Simulation summary

We ran r²SCAN on LaZn2Al2 in I4/mmm and found that its ΔE_f is -0.51 eV per atom.
We ran r²SCAN on TaVB4 in P6/mmm and found that its ΔE_f is -0.73 eV per atom.
When HfZr2PdCu2Al3 in Amm2 is calculated with r²SCAN, the ΔE_f is -0.60 eV per atom.
When KAgMgCl4 in P21/m is calculated with r2SCAN+rVV10, the ΔE_f is -1.74 eV per atom.
When Cs2RbUBr8 in P2/m is calculated with r2SCAN+rVV10, the ΔE_f is -1.68 eV per atom.
We ran r2SCAN+rVV10 on La2AlSe in Cmcm and found that its ΔE_f is -1.32 eV per atom.
When NaTlCa2I6 in R3 is calculated with r2SCAN+rVV10, the ΔE_f is -1.51 eV per atom.
When C6H18O6P3RuS6 in C2/c is calculated with r2SCAN+rVV10, the ΔE_f is -0.53 eV per atom.
We ran r2SCAN+rVV10 on K2Cu2CrTe4 in C2/m and found that its ΔE_f is -0.63 eV per atom.
We ran r2SCAN+U on Mn2P3O10 in P-1 and found that its ΔE_f is -2.35 eV per atom.
When MgAg2ZnGa2 in P21/m is calculated with r²SCAN, the ΔE_f is -0.02 eV per atom.
When Fe2CoInN in P4/mmm is calculated with r²SCAN, the ΔE_f is 0.01 eV per atom.